Within r²SCAN+rVV10, Fddd TiGe2(111) on P63mc AlN(10-10) is found to have a shortest distance across of 1.96 Å and an interface dipole of 0.923 eV. Pnnm NiSb2(010) on R-3m B(01-12) was studied in r²SCAN+rVV10, where its shortest distance across equals 2.08 Å and its interface dipole equals -0.283 eV. Within r²SCAN+rVV10, P4/nmm ZrSiS(001) on Fm-3m CaS(100) is found to have a shortest distance across of 3.08 Å and an interface dipole of 0.181 eV. Within r²SCAN+rVV10, the orthorhombic CaTi2O4(010)/hexagonal K3Sb(0001) interface is found to have a shortest distance across of 2.60 Å and an interface dipole of 2.01 eV. the rhombohedral HgIn(10-14)/tetragonal CuGaTe2(103) interface was studied in r²SCAN+rVV10, where its shortest distance across equals 2.61 Å and its interface dipole equals -0.490 eV. the cubic BaSnO3(100)/tetragonal MgGeP2(001) interface was studied in r²SCAN+rVV10, where its shortest distance across equals 1.69 Å. Within r²SCAN+rVV10, Pca21 HfO2(110) on P3121 GeO2(10-11), fit 2 is found to have a shortest distance across of 1.70 Å. Within r²SCAN+rVV10, the cubic TiN(100)/cubic SrTiO3(100) interface, coincidence cell 2 is found to have a shortest distance across of 1.98 Å and an interface dipole of -1.15 eV. the cubic GaAs(110)/SiO2(100) (P4_12_12) interface was studied in r²SCAN+rVV10, where its shortest distance across equals 1.83 Å. P4/mmm TiAl(101) on F-43m ZnSe(110), fit 2 was studied in r²SCAN+rVV10, where its shortest distance across equals 2.47 Å and its interface dipole equals 0.195 eV. Within r²SCAN+rVV10, the cubic Cu(111)/hexagonal AuSn(0001) interface is found to have a shortest distance across of 2.54 Å and a contact potential of 0.224 eV. Within r²SCAN+rVV10, the cubic CoSi2(111)/tetragonal ZrO2(101) interface is found to have a shortest distance across of 1.72 Å and an interface dipole of 1.17 eV.